formula, symmetry, case, functional, theoretical energy gap [eV]
Al5GaP6, P-4m2, at p = 4 GPa, GLLB-SC, 2.60